Simulation summary

| Formula | Space group | Method | Remark | Result |
|---|---|---|---|---|
| TiS3 | P21/m, No. 11 | PBEsol+DMFT | - | largest lasting moment of a d shell in the paramagnet 0.019 μB; largest instantaneous moment of a d shell 1.484 μB |
| MnFePt4Ni4 | P2/m, No. 10 | DFT-PBEsol | not the ground state | energy of mixing from FePt2Ni2 and MnPt2Ni2 in the R-3m structure 3.516 meV/atom; Poisson's ratio (Hill average) 0.329; longitudinal speed of sound in a polycrystal 4.784 km/s; transverse speed of sound in a polycrystal 2.415 km/s; elastic Debye temperature 344.1 K |